First-principles data

formula  symmetry  system  functional  remark  result
4H-silicon carbide  P6_3mc  Cu_C, 4H polytype, quasi-cubic (k) C site, charge +3, Cu relaxed off the site, no free-carrier scattering, averaged over directions  HSE06 (partly with r²SCAN force constants) + T-matrix and Boltzmann transport  the same calculation in r2SCAN missed its lab check on dopants that give free carriers; the defect's scattering is probably a little low; may not be converged in the phonon mesh; rough, as it's largely extrapolated to long waves; from a small supercell, whose images affect the defect strongly  κph (T = 300 K, n_def = 1 × 10²¹ cm⁻³) 48.6 W/m·K
hydroxylated m-ZrO2(-111) with 4.5 × 10¹⁴ bridging OH/cm²  -  MoO2Cl2 adsorbed on a full inhibitor layer of butanethiol (bound by BuSH + OH* → C4H9S* + H2O; 3.0 per nm²), 1.33 nm² cell, gas at 10 Pa  transition-state theory on ωB97M-V//r²SCAN+rVV10  not checked against measurements; with estimated vibrations  log10(equilibrium coverage) of the molecularly adsorbed species at 400 °C, as a fraction of sites and with reactions neglected 0.0
gallium antimonide  -  Ti_i  r²SCAN+rVV10  -  dNN(Ti–Ga) at q = +2 2.73 Å
Mg2Cu intermetallic  Fddd  r2SCAN structure, axes a < b < c  PBEsol  -  ballistic conductance per unit area across the (111) plane 0.596 ×10¹⁵ S/m²
a-GaZnO (Ga:Zn = 1:1)  -  Zn atom (bonded to 4 O; 3.69 Å from the defect) at an O vacancy (charge 0; the missing O was bonded to 2 Ga and 1 Zn; nearest metals Ga at 1.4 Å, Zn at 1.8 Å, Ga at 2.1 Å, Ga at 3.3 Å and Zn at 3.3 Å)  HSE06 on r²SCAN geometries  such values missed their lab check; a learned potential made the glass  ⁶⁷Zn quadrupolar coupling constant C_Q 23.9 MHz
reaction AlH(dmap)* → Al(dmap)* + H* on Al/Ni-terminated NiAl(110)  -  dmap: 1-dimethylamino-2-propoxide  rev-vdW-DF2  -  Al–H distance in the transition state, breaking bond 2.55 Å; imaginary frequency of the transition state (magnitude, rigid slab) 287 1/cm; q_Bader(ads) at the TS 0.60 e; ZPE correction to Ea,fwd -0.06 eV
boron nitride  F-43m  Zr_B  DD-RSH-CAM  not converged with the cell's size; this method missed its lab check on levels  zero-phonon line (ZPL) for hole capture at q = 0 5.16 eV; reorganisation energy λ for hole capture by a centre of charge 0 0.56 eV; mean energy of the phonons coupled to hole capture by a centre of charge 0 112 meV; lower bound on the electron–phonon coupling strength (Huang–Rhys S) for hole capture at defect charge 0 5.0; ΔEb (classical, nonradiative hole capture, q = 0) 9.53 eV; PL band maximum ħω_max for radiative capture of a VBM hole in charge state 0 4.60 eV
amorphous SiO2 with 4.1 OH per nm²  -  MoCl5 adsorbed on a full inhibitor layer of butyltrihydroxysilane (bound by Si(nBu)(OH)3 + H* → SiC4H11O2* + H2O; 2.8 per nm²), less one molecule per cell,, 1.45 nm² cell  r²SCAN+rVV10  not checked against measurements; one patch of a glass that a learned potential made; the slab has a lower form  adsorption energy of the intact molecule, negative when bound -1.40 eV
CuAl2  I4/mcm  interstitial Ar, under 1 bar of Ar, if no compound forms  RPBE on rescaled r²SCAN geometries  not checked against measurements; the small cell strains the interstitial, raising its energy  log₁₀ ceq (dissolved Ar atoms per host atom, T = 100 °C) -87.1; log₁₀ ceq (dissolved Ar atoms per host atom, T = 400 °C) -51.3; log₁₀ ceq (dissolved Ar atoms per host atom, T = 800 °C) -34.7
magnesium at the Σ5 (310)[001] symmetric tilt grain boundary in fcc copper  -  one solute atom per 0.81 nm²  r²SCAN  this method missed its lab check  impurity segregation energy from substitutional solution in bulk copper, energetically most favourable site (negative if bound) -0.93 eV
monoclinic arsenic triselenide  P2_1/c  Cu_i  r²SCAN+rVV10 with HSE06 band edges  a lower state may be missing; less sure for a partly filled d or f shell  (+/−) charge transition level above the VBM 1.61 eV; (+/−) charge transition level below the CBM 0.39 eV
organosilicate glass (SiCOH) with two methyl groups to three Si (modelled as Si27C18O45H54)  -  one H2O molecule  r²SCAN+rVV10  not checked against measurements; the glass is a bond-switching model; in some cells a lower path may be missing, or the top is approximate, as no saddle converged  median permeation barrier over 5 cells (highest point on the lowest-barrier path through the glass, relative to the free gas) -0.15 eV; ZPE-corrected permeation barrier (highest point on the lowest-barrier path through the glass, relative to the free gas, median of 5 cells) -0.08 eV; median migration energy Em of 5 model cells (deepest site to the peak of the lowest-barrier path across the glass) 0.33 eV; diffusion barrier height ΔE‡ + ΔZPE (highest point of the easiest path through the glass minus the lowest site, median of 5 cells) 0.31 eV
Mo(NH)(PF3)2 bound to the (001) face of β-Mo2N terminated by both molybdenum and nitrogen  -  -  rev-vdW-DF2  this method missed its lab check  formation energy with Mo(s), HF(g), PH3(g), NH3(g) and H2(g) as reference species -5.20 eV
a-InZnO (In:Zn = 1:2)  -  O atom (bonded to 1 In and 3 Zn; 3.21 Å from the defect) at an O vacancy holding one H (charge +1; as H on metal; the missing O was bonded to 1 In and 2 Zn; nearest metals Zn at 1.9 Å, In at 2.0 Å, Zn at 2.0 Å, In at 3.2 Å and Zn at 3.3 Å)  r²SCAN  such values missed their lab check; a learned potential made the glass  C_Q(¹⁷O) -2.49 MHz; electric field gradient asymmetry parameter 0.17
hafnium silicate  I4_1/amd  v_O-Si_Hf pair, charge +2, Cs symmetry, local vibrational mode: the 3rd highest of 5, mostly of atoms other than the defect's Si, in a phonon gap  HSE06 at r²SCAN's lattice  its lab check passed, but had no case like this  ω_harm (96-site cell) 790 1/cm
SiO2 on the polar faces of 4H-SiC  -  Si atom (bonded to 3 O at 1.62 to 1.64 Å and 1 C at 1.87 Å; 3.2 Å from the defect's centre; 1.2 Å into the amorphous SiO2 from the interface at the C face (000-1) of 4H-SiC) at interstitial H (charge 0; spin moment 1 μB; 0.3 Å into the amorphous SiO2 from the interface at the C face (000-1) of 4H-SiC) in a stack  HSE06  one small model of the interface  silicon partial atomic charge (IAO scheme, ground state) 1.67 e
A15 trimolybdenum silicide  Pm-3n  -  r²SCAN with spin–orbit coupling  not checked against measurements  (ħω_p)² 33.6 eV²
O vacancy with added NH near the a-HfO2/a-In2O3 interface  -  5.4 Å into the amorphous HfO2 from interface 1  r²SCAN  one site in one model; a nearby site is lower; a lower state of another sort isn't counted; a lower structure may be missing; the passivant doesn't stay bonded at the defect; includes a wider rearrangement of the stack; not checked against measurements  Eb (positive if bound) relative to an isolated NH radical at fixed charge +2 2.81 eV; binding energy of NH relative to the isolated radical (Fermi energy at the a-In2O3 valence-band maximum, positive if favourable) 4.07 eV; energy gained on binding a free NH radical with the Fermi energy at midgap in amorphous In2O3 2.94 eV
amorphous In-Ga oxide (In:Ga = 1:1)  -  nearest metal to an H on metal at an O vacancy holding two H (charge 0)  r²SCAN ΔSCF  not checked against measurements; a learned potential made the glass; some sites include a lasting rearrangement of the glass  Ga 2p BE shift vs. the defect-free film's Ga mean (average of 6 Ga sites) -0.10 eV; Ga 2p binding energy minus its mean value in the defect-free film (minimum over 6 Ga sites) -0.43 eV; maximum ΔEB(Ga 2p) over 6 Ga-occupied sites, referenced to the mean for Ga in the defect-free film 0.13 eV; dispersion (1 s.d.) of gallium 2p core-level shifts among the 6 such sites occupied by gallium 0.21 eV
α-Ti  P63/mmc  Si migration by the vacancy mechanism, path: the lowest for long-range travel within one plane, on Ti's site, paired with a vacancy of Ti  PBEsol  a rival form or path lies close; this method missed its lab check  pressure derivative of the migration barrier, dE_m/dP 3.1 Å3; slope of migration energy vs. tensile biaxial strain in the (001) plane -81 meV/%; minimum strain derivative of the migration barrier over orientations, uniaxial stress along [100] (tensile strain positive) -61 meV/%; maximum strain derivative of the migration barrier over orientations, uniaxial stress along [100] (tensile strain positive) 54 meV/%
Al(111) with 0.9 Cl/nm² on the terrace  -  etch step *AlCl + *Cl → AlCl2(g) (the Al is an adatom, and takes Cl from the terrace), 1.10 nm² cell  rev-vdW-DF2//r²SCAN+rVV10  not checked against measurements; the saddle may be that of another motion  activation barrier 0.04 eV; reverse barrier from the adsorbed products 0.33 eV
a-InGaZnO (In:Ga:Zn = 1:3:2)  -  O atom (neighbours Ga at 1.86 Å (which has 3 O), Ga at 1.89 Å (4 O), In at 2.24 Å (5 O); 3.12 Å from the defect) at an O vacancy (charge +1; the missing O was bonded to 1 In, 1 Ga and 1 Zn; nearest metals Ga at 1.7 Å, Zn at 2.0 Å, In at 2.5 Å, Ga at 3.1 Å and In at 3.5 Å)  r²SCAN  a learned potential made the glass; this form is never the stable one in HSE06  s-like net spin within the atom's PAW radius 0.006 electrons; p-orbital spin population in the atom's PAW sphere 0.071 electrons
a (001) superlattice of rutile TiO2 and SnO2  -  5 and 1 cation planes in turn, stress-free, space group Cmcm, the ideal rutile cell's axes a ≤ b  PBEsol on r²SCAN+rVV10 geometries  not checked against measurements; the rutile cell can't hold a distortion that may lower it  mean O Born charge Z* parallel to a -2.92 e; bb component of the Born effective charge tensor averaged over O sites -2.92 e; mean Z*cc(O) -3.46 e
bare TiN(100) slab  -  MoCl5 adsorbed on a full inhibitor layer of butylamine (bound by BuNH2 → C4H10N* + ½ H2; 5.6 per nm²), 1.78 nm² cell  rev-vdW-DF2//r²SCAN+rVV10  not checked against measurements; the adsorbed precursor is ionized, so this holds only at about one per cell  adsorption energy of the intact molecule, negative when bound -1.22 eV
atomic O adsorbate on the CoSi (100) facet terminated by both Co and Si  -  1.3 O atoms/nm², most stable site  rev-vdW-DF2  -  maximum relaxation distance of any host atom 0.32 Å; lattice distortion energy of the host 0.33 eV
ordinary bond between two Si atoms close to where nitrided SiO2 meets the (001) face of silicon  -  1.2 Å into the Si from interface 1, total charge +1, reaction: Si-H-Si → Si-Si + H on a nearby anion  HISS + transition-state theory with a kT/h prefactor  one path at one site in one model; not checked against measurements  log10 of the ZPE-corrected forward rate constant in s⁻¹ at 125 °C -15.7; log10 of the ZPE-corrected forward rate constant in s⁻¹ at 400 °C -3.8; log10 of the reverse-reaction rate per second with zero-point vibrational energy correction, 125 °C -8.6; log10 of the reverse-reaction rate per second with zero-point vibrational energy correction, 400 °C 0.4
gaseous Zn(CH2tBu)Cl  -  name: chloro(neopentyl)zinc  r²SCAN-D4//ωB97X-D3(BJ)  not checked against measurements  AIE 9.04 eV; AEA 0.34 eV; first VDE of the corresponding monoanion 1.36 eV
clean NiSi(010) (Pnma setting, b the shortest axis)  -  Cl atom (in AlCl2; bonded to Al) of reacted AlMeCl2 (split into AlCl2 (on Ni and Si) and CH3 (on Si)), coverage 0.89 per nm²  r²SCAN on r²SCAN+rVV10 geometries  the thin slab distorts; the surface is metastable, as it has a lower form; other products may be lower  ground-state Bader charge of Cl -0.81 e; Q_Bader of Cl (final state, incl. core-hole charge) -0.05 e; ΔN_Bader of the adsorbate (core-hole state minus ground state, overestimates charge transfer) 0.57
free pair of neutral silicon and xenon atoms  -  lowest electronic state found, head-on collision, by centre-of-mass energy  scalar-relativistic MP2  not checked against measurements  distance of closest approach r0 at E = 1 eV 2.327 Å; distance of closest approach r0 at E = 3 eV 2.063 Å; distance of closest approach r0 at E = 10 eV 1.751 Å; distance of closest approach r0 at E = 30 eV 1.455 Å; distance of closest approach r0 at E = 100 eV 1.109 Å; distance of closest approach r0 at E = 300 eV 0.818 Å
W(CO)5* → W(CO)4* + CO* on W(110)  -  -  harmonic transition-state theory on rev-vdW-DF2  this method missed its lab check on barriers  log10 of the forward rate constant in s⁻¹ at 200 °C 10.4; log10 of the forward rate constant in s⁻¹ at 300 °C 10.8; log10 of the forward rate constant in s⁻¹ at 400 °C 11.0; lg(k_rev/s⁻¹) at 300 °C, site-normalised, unit coverages 10.1
amorphous SiO2 containing one OH for every six silicon atoms (simulated as Si36O75H6)  -  one CH4 molecule, at one cell's lowest site, centred 3.34 Å from the nearest atom of the undisturbed glass, closest contact H to H 2.57 Å, at rest  r²SCAN+rVV10  the glass is a bond-switching model  7th highest guest harmonic frequency in the frozen-host approximation 1310 1/cm; 8th highest guest harmonic frequency in the frozen-host approximation 1310 1/cm; 9th highest guest harmonic frequency in the frozen-host approximation 1300 1/cm; 10th highest guest harmonic frequency in the frozen-host approximation 160 1/cm; 11th highest guest harmonic frequency in the frozen-host approximation 140 1/cm; 12th highest guest harmonic frequency in the frozen-host approximation 100 1/cm
molybdenum  Im-3m  in tension along [100], other stresses relaxed  PBEsol  the same calculation in r2SCAN missed its lab check  ideal strength in tension (first peak of the true stress vs. strain curve) 30.0 GPa